{"formula": "C-substituted anatase TiO2 (1 C on Ti sites per 16 formula units)", "case": "fully relaxed", "xc": "GGA-PBEsol", "remark": "the same calculation in r2SCAN+rVV10 missed its lab check; these methods wrongly put other TiO2 phases below rutile", "E − E_rutile [meV per formula unit]": -33.1}
{"formula": "α-PbO2-type TiO2 with 2 Al for Ti and 2 Cl for O in 8 formula units", "case": "lowest arrangement found, stress-free", "xc": "GGA-PBEsol", "remark": "the same calculation in r2SCAN+rVV10 missed its lab check; the α-PbO2-type cell is partly reconstructed; these methods wrongly put other TiO2 phases below rutile; the α-PbO2-type cell's phonons weren't tested", "E − E_rutile [meV per formula unit]": -5.3}